Calculated properties

According to r2SCAN, an isolated Cu impurity in Ti4N3 [I4/mmm] has a ΔH_sol(Cu) of 2.70 eV, an E_sol(Cu) at the solubility limit of 2.72 eV, a ΔV_rel(Cu) of 11.7 Å^3 and a ΔH_sol(saturation) − ΔH_sol(elemental reference) of 0.02 eV.